Computed values

InO (I4/mmm)
functional: r2SCAN+rVV10, harmonic
frequency of the lowest-lying optic mode at the Brillouin-zone centre (r²SCAN, imaginary taken as negative): 137 1/cm
highest zone-centre mode frequency from r²SCAN, neglecting LO–TO splitting: 537 1/cm
lowest r2SCAN phonon frequency at zone-boundary points q = G/2 (negative if imaginary): 45 1/cm
phonon ω_min (r2SCAN, negative if imaginary, else 0): 0 1/cm
highest frequency in the r²SCAN phonon dispersion: 597 1/cm
⟨ω_ph⟩ (r2SCAN): 284 1/cm

Sr2GeS4 (Ama2)
functional: r2SCAN
cell volume per atom: 26 Å³ per atom

InSiS3 (P-31m), temperature: 300
functional: Boltzmann equation in PET-MAD, on a structure that the potential relaxed and DFT didn't
mean phonon thermal conductivity κ_ph at 300 K from the Peierls-Boltzmann equation with a learned interatomic potential: 5.07 W/m-K
phonon thermal conductivity in the direction of highest conductivity at 300 K from Boltzmann transport calculations with an ML potential: 6.74 W/m-K
κ_L along the lowest-κ direction at 300 K (MLIP, BTE): 1.74 W/m-K
highest-to-lowest directional ratio of lattice thermal conductivity κ_l at 300 K obtained by solving the BTE with a machine learning potential (MLP): 3.88
average isotopically pure lattice thermal conductivity at 300 K (BTE, machine-learning potential): 5.10 W/m-K
MLIP-BTE average phonon linewidth normalized by frequency at 300 K: 2.01 %

SnBe2SiSb4 (I-4), (121) slab
functional: r2SCAN
γ_surf: 0.7 J m⁻²

Y2RaO2 (I4/mmm)
functional: r2SCAN+rVV10
intermediate-to-maximum principal plasma frequency ratio: 1
planar-surface α_s: 57 %
visible light transmittance of a film 10 nm thick: 60 %
plasmonic quality factor −ε_1/ε_2 at 1550 nm: 0.06
R(1550 nm): 59 %
ΔR between polarizations at 1550 nm: 4 points

Ti3GeO8 (Amm2)
functional: r2SCAN
remark: without LO-TO splitting
highest-frequency Γ mode without LO–TO splitting: 819 1/cm

C6O2N4F6 (P2_1/c), (20-1) slab
functional: r2SCAN+rVV10
γ_surf: 0.1 J m⁻²

CdCuEr2 (P4/mmm)
functional: r2SCAN
r2SCAN square-wire resistivity ρ (w = 8 nm, T = 300 K, any SOC correction included): 39.3 uOhm cm
Drude relaxation time at 300 K (r2SCAN, with any spin-orbit correction): 7.8 fs
phonon-limited electrical resistivity at 77 K from the Ziman formula: 6.80 uOhm cm
bare plasma frequency from the r2SCAN functional, after any correction for spin-orbit effects: 4.47 eV
phonon-limited TCR at 300 K (r2SCAN, including any SOC correction): 0.342 % per K
r2SCAN electrical resistivity anisotropy ratio (max/min, including any SOC correction): 1.11

Zn3Sb2O8 (P21/c)
functional: HSE06
computed minimum direct energy gap: 3.19 eV

MoYO3 (Pnma)
functional: Boltzmann equation in r2SCAN+U
remark: without scattering by spins
κ_L,max/κ_L,min at 300 K from the r²SCAN+U phonon BTE: 1.35
lattice thermal conductivity along the least conductive direction at 300 K (BTE, r2SCAN+U): 1.67 W/m-K
κ_l,avg (300 K, phonon BTE, r2SCAN+U): 1.99 W/m-K
r2SCAN+U direction-averaged lattice thermal conductivity κ_L for 20 nm grains at 300 K: 1.57 W/m-K

Bi2TeSe5 (Cmcm)
functional: r2SCAN+D4, with independent particles
film extinction coefficient at 365 nm: 2.32
index of refraction of the film at 365 nm: 2.46

HfTi4N4 (C2/m), (101) surface
functional: r2SCAN
γ_surf: 1.7 J m⁻²

Sn3SrTe4 (Pm)
functional: HSE06
computed bandgap: 0.6 eV

InYSe3 (R3m)
functional: HSE06, with r2SCAN's spin-orbit correction
computed photodiode E_g: 1.35 eV

Sc3Se2S2 (C2/m), (31-1) slab
functional: r2SCAN+rVV10
electron work function: 3.8 eV

Tl4Na8K (I4/mmm)
functional: r2SCAN
cell volume per atom: 32 Å³ per atom